DFT results

Compound & Symmetry & Functional & Sizes of spin moments (with spin-orbit coupling, Pu) [μB] & Net spin moment (with spin-orbit coupling) [μB per formula unit] \\
\hline
Rb₃Mg₂PuBr₉ & No. 164 & r2SCAN+rVV10 & 5.29 & 5.81 \\